1. tetragonal Ni1 Pt9 Ta2 (P4/mmm, #123): r2SCAN density of states within about 0.4 eV of the Fermi level 0.496 states/eV per atom, spin polarisation near the Fermi level -30.65 %, largest spin moment on one atom 1.096 μB